{"compound": "Ga5AlPAs5", "space_group": "P3m1", "system": "Te substituting for As (site 4 of 5), 20% Te", "method": "r²SCAN", "remark": "doubtful", "total spin magnetic moment of the cell [Bohr magnetons]": 0.306, "largest single-site spin moment (m_max) [Bohr magnetons]": 0.051}
{"compound": "bcc Fe", "system": "(111) surface plane, 7.3 Å film", "method": "PW91", "DOS within ~0.2 eV of E_F [states/eV per atom]": 0.940, "spin polarisation in the vicinity of the Fermi level [%]": -42.95, "largest single-site spin moment (m_max) [Bohr magnetons]": 3.063}
{"compound": "SnGeSb2SeTe4", "space_group": "Cm", "method": "PBE", "remark": "doubtful: it includes the strain energy of another functional's geometry", "mixing enthalpy with respect to Cm Ge2Sb2SeTe4 and Cm Sn2Sb2SeTe4 [meV/atom]": 7.332}
{"compound": "trigonal YScInN3", "space_group": "P3m1", "system": "neutral yttrium-on-scandium antisite defect, 24-atom cell, from the pure elements", "method": "r²SCAN", "E_f [eV]": 0.43}
{"compound": "L12 CuPd3", "method": "PBE", "K_0 [GPa]": 161}
{"compound": "rhombohedral Sc3GaO6", "space_group": "R-3", "method": "MACE-MPA-0 (machine-learned potential)", "average volume per atom [Å3/atom]": 12.0}
{"compound": "trigonal AgIn", "space_group": "P3m1", "system": "(11-20) surface plane, 6.2 Å film", "method": "rSCAN", "remark": "doubtful: it includes the strain energy of another functional's geometry", "E_surf [J m⁻²]": 0.46}
{"compound": "monoclinic Sb2SSeTe", "space_group": "Pm", "system": "2D slab, 2 layers", "method": "PBE+D3(BJ)", "mean nearest-neighbour distance [angstrom]": 2.760, "vertical distance between the top and bottom atoms [angstrom]": 16.90, "average spacing between adjacent layers [angstrom]": 9.616}